Computed values

formula	space group	method	position of the strongest infrared absorption band [cm⁻¹]	intensity of the strongest infrared line [km/mol]	total infrared absorption intensity [km/mol]	highest polar LO phonon frequency [cm⁻¹]
AgInAl4Se8	C2	r2SCAN+rVV10 and r2SCAN	294	782	4066	419
TlScMo2O8	P-3m1	DFT-r2SCAN	789	7232	12180	972
Sr2RhRuO8	P1	r2SCAN and HSE06	556	1823	11084	819
SrGeV2O8	C2/c	DFT-r2SCAN	732	2817	10492	1021
Dy4Te3S4	C2/m	r2SCAN+rVV10 and r2SCAN	246	1513	4131	328
HgAl2Se4	Fd-3m	DFT-r2SCAN	273	2441	3321	367
ScIn(AsO4)2	I-4m2	DFT-r2SCAN	780	3362	8721	938
bismuth octaborate (Bi2B8O15)	P-1	DFT-r2SCAN	1259	3481	26189	1558